Calculated properties

When CH3CH2CH2CH3 adsorbed on Si-terminated C54-TiSi2(111) is calculated with rev-vdW-DF2 (remark: this method missed its lab check on binding energies), the harmonic free energy of adsorption at 10 Pa and 200 °C is 0.73 eV, the harmonic free energy of adsorption at 10 Pa and 300 °C is 0.95 eV and the harmonic free energy of adsorption at 10 Pa and 400 °C is 1.17 eV.
We ran r²SCAN+rVV10//rev-vdW-DF2 on CH3CCH* on N/Ti-terminated TiN(100) (remark: the same calculation in rev-vdW-DF2 missed its lab check on binding energies) and found that its harmonic free energy of adsorption at 10 Pa and 200 °C is 0.53 eV, its harmonic free energy of adsorption at 10 Pa and 300 °C is 0.79 eV and its harmonic free energy of adsorption at 10 Pa and 400 °C is 1.05 eV.
When the C2H4 adsorbate on Ru(0001) is calculated with RPBE//rev-vdW-DF2 (remark: the same calculation in rev-vdW-DF2 missed its lab check on binding energies), the harmonic free energy of adsorption at 10 Pa and 200 °C is 0.66 eV, the harmonic free energy of adsorption at 10 Pa and 300 °C is 0.92 eV and the harmonic free energy of adsorption at 10 Pa and 400 °C is 1.17 eV.
We ran r²SCAN+rVV10//rev-vdW-DF2 on the CH2CHCHCO adsorbate on Rh(211) (remark: the same calculation in rev-vdW-DF2 missed its lab check on binding energies; the slab's lower magnetic state isn't used) and found that its harmonic free energy of adsorption at 10 Pa and 200 °C is -2.19 eV, its harmonic free energy of adsorption at 10 Pa and 300 °C is -1.89 eV and its harmonic free energy of adsorption at 10 Pa and 400 °C is -1.59 eV.